With PBEsol ΔSCF on r²SCAN geometries, we obtain for Ca on Al's site next to Ga on Al's site in α-Al2O3 in R-3c (charge -1, atom: O with 2 Al at 1.80 to 1.90 Å, 1 Ga at 1.88 Å and 1 Ca at 2.28 Å, 1.9 Å from the defect) (remark: such values missed their lab check) a core-level O 1s binding-energy shift (relative to the perfect crystal) of -0.89 eV.
Calculations on an O atom (bonded to 1 Si at 1.58 Å and 1 La at 2.25 Å with an angle of 110°; bonded to the added La; 3.5 Å into the amorphous SiO2 from the electrode's outer plane) at La on Si's site (2.8 Å into the amorphous SiO2 from the electrode's outer plane) in a stack of amorphous SiO2 between Ru(0001) electrodes with 1.1 more O per nm² with r²SCAN ΔSCF (remark: atoms' shifts narrowly missed their lab check; one small model of the interface; the shift's zero is unsure by a few tenths of an eV) yield a core-level O 1s binding-energy shift (relative to the mean line 3 to 5.5 Å from the metal in the amorphous SiO2 without the defect) of -2.12 eV.
With PBEsol ΔSCF on HSE06 geometries, we obtain for an O atom (bonded to 2 Si at 1.59 to 1.66 Å with an angle of 132°; 3.4 Å from the defect's centre; 1.3 Å into the amorphous SiO2 from the interface) at a Ge dangling bond (backed by three Si) (charge -1; 0.4 Å into the Si0.75Ge0.25 from the interface) in a stack of SiO₂/Si₀.₇₅Ge₀.₂₅(001) stack (unstrained substrate) (remark: atoms' shifts narrowly missed their lab check; one small model of the interface; the alloy is an ordered stand-in) a core-level O 1s binding-energy shift (relative to the mean line inside the amorphous SiO2 without the defect) of -1.56 eV, an initial-state part of the O 1s shift (relative to the mean line inside the amorphous SiO2 without the defect) of -0.78 eV and a final-state (screening) part of the O 1s shift (relative to the mean line inside the amorphous SiO2 without the defect) of -0.78 eV.
With PBEsol ΔSCF on HSE06 geometries, we obtain for an O atom (bonded to 4 In at 2.09 to 2.30 Å; 3.8 Å from the defect's centre; 4.8 Å into the amorphous In2O3 from the interface) at an O vacancy (charge +2; 2.6 Å into the amorphous In2O3 from the interface) in a stack of a-HfO₂-coated a-In₂O₃ (remark: atoms' shifts narrowly missed their lab check; one small model of the interface; includes a wider rearrangement of the stack) a core-level O 1s binding-energy shift (relative to the mean line inside the amorphous In2O3 without the defect) of 0.83 eV, an initial-state part of the O 1s shift (relative to the mean line inside the amorphous In2O3 without the defect) of 0.88 eV and a final-state (screening) part of the O 1s shift (relative to the mean line inside the amorphous In2O3 without the defect) of -0.05 eV.
With r²SCAN ΔSCF, we obtain for an O atom (neighbours Ga at 1.84 Å (which has 4 O), Ga at 2.06 Å (5 O), In at 2.38 Å (6 O), In at 2.45 Å (6 O); 2.3 Å from the defect) at an O vacancy with one H 5.5 Å away (charge +1; as H on metal; the missing O was bonded to 1 In and 2 Ga; the metals nearest to the vacant site are Ga at 1.8 Å, Ga at 2.1 Å, In at 2.3 Å, Ga at 2.8 Å and Ga at 3.3 Å) in amorphous In-Ga-Zn oxide (In:Ga:Zn = 2:3:1) (remark: not checked against measurements; a learned potential made the glass; without the cell's charged background, about 0.2 eV higher per unit of positive charge) a core-level O 1s binding-energy shift (relative to its element's mean in the defect-free film) of -0.03 eV.
With r²SCAN ΔSCF, we obtain for an O atom (neighbours Ga at 1.88 Å (which has 6 O), Ga at 1.92 Å (5 O), Zn at 1.94 Å (4 O), Zn at 2.37 Å (5 O)) in amorphous 3:2:1 indium-gallium-zinc oxide (defect-free, melt-quenched sample 6) (remark: not checked against measurements; a learned potential made the glass) a core-level O 1s binding-energy shift (relative to its element's mean in the defect-free film) of 0.06 eV.
With RPBE ΔSCF on r²SCAN+rVV10 geometries, we obtain for an O atom (bonded to C, and to 2 Mo of the surface) of intact adsorbed COS on bare Mo(110) (coverage 0.89 per nm²) (remark: not checked against measurements; partly dissociated, with a bond stretched by over 18%; at best metastable, as a reacted form is lower) a core-level O 1s binding-energy shift (relative to O bonded to C in gaseous COS, after adding the adsorbate-free surface's work function) of -4.60 eV.
Calculations on an O atom (bonded to 1 C at 1.42 Å and 1 Si at 1.68 Å with an angle of 116°; 1.4 Å from the defect's centre; 0.4 Å into the amorphous SiO2 from the interface) at a Si vacancy (charge +1; spin moment 1 μB; 0.7 Å into the 4H-SiC from the interface) in a stack of SiO2 on 4H-SiC(11-20) with r²SCAN ΔSCF on HSE06 geometries (remark: atoms' shifts narrowly missed their lab check; one small model of the interface; the mean of any spin-split line; includes a wider rearrangement of the stack; atoms move off their sites) yield a core-level O 1s binding-energy shift (relative to the mean line inside the amorphous SiO2 without the defect) of 0.33 eV.